According to DFT (PBEsol), chromatite (CrCaO4) (10 GPa) has a change in volume of -9.331 %.
At the r2SCAN meta-GGA level, MgZnO2 (P4/nmm) (at 3 GPa) shows a change in volume of -1.581 %.